Simulation summary

DFT (PBEsol) predicts that the band of the O-H stretch of OH bonded to Hf (the 3rd highest in wavenumber of 3 such; one mode per cell) at the reacting site before the step Hf-O-H* + InMe3 → Hf-O-InMe2* + CH4 (earlier: HfCl4 binds at O-H and loses Cl as HCl, then H2O replaces the grafted group's Cl with OH, releasing HCl (three times)) on α-cristobalite SiO₂(101) surface with 4.9 single silanol groups per nm² (A_cell = 1.6 nm²) (remark: such values missed their lab check in r2SCAN+rVV10) has a harmonic wavenumber of 3709 cm-1.